First-principles data

At the SevenNet-l3i5 (machine-learned potential) level, orthorhombic FePd2Pt (space group No. 69) shows a bulk modulus B0 of 202 GPa.